First-principles data

## tetragonal Al2O6W (P42/mnm, #136), 600 K
r2SCAN meta-GGA results
median free path ℓ of the phonons that carry heat: 19 nm
median speed of heat-carrying phonons: 3.6 km/s
median heat-carrier lifetime: 5.2 ps

## orthorhombic AlBaH5 (Pna21, #33)
r2SCAN meta-GGA results
remark: without LO-TO splitting
highest optical phonon frequency at Γ: 1744 cm⁻¹

## triclinic PS2Se2Y (P-1, #2), 300 K
r2SCAN+rVV10 results
median vg of heat-carrying phonons along the direction of lowest κ: 0.98 km/s
median relaxation time of heat-carrying phonons along the lowest-κ direction: 23 ps

## monoclinic Cu2MgSSe3Si (Cm, #8), 300 K
r2SCAN meta-GGA results
median free path ℓ of the phonons that carry heat: 150 nm
median speed of heat-carrying phonons: 2.4 km/s
median heat-carrier lifetime: 48 ps